{"compound": "BaYAgTeSe2", "space_group": "Cmcm", "method": "r²SCAN+rVV10", "remark": "elastically unstable", "elastic constant (C11) [GPa]": 97.6, "elastic constant (C12) [GPa]": 32.4, "elastic constant (C13) [GPa]": 17.9, "elastic constant (C22) [GPa]": 59.8, "elastic constant (C23) [GPa]": 20.2, "elastic constant (C33) [GPa]": 78.0}
{"compound": "In3Na7Se8", "space_group": "#2", "method": "r²SCAN+rVV10", "elastic constant (C44) [GPa]": 18.5, "elastic constant (C55) [GPa]": 13.8, "elastic constant (C66) [GPa]": 11.9, "elastic constant (C14) [GPa]": -3.8, "elastic constant (C15) [GPa]": -1.4, "elastic constant (C16) [GPa]": -1.0}